## SnI2 (space group C2/m)
rVV10 results
average Sn-site bond length (6 nearest neighbors): 3.235 Å

## CaTi2GeO6 (space group Fm-3m), at 6 GPa
DFT-PBEsol results
remark: doubtful
mh* (harmonic average over directions): 1.247 mₑ